Computed values

RPA@r2SCAN gives tetragonal Zr₄TeSe₃ [I4mm, No. 107] an energy of mixing from ZrSe and ZrTe in the P4/nmm structure of 33.41 meV/atom.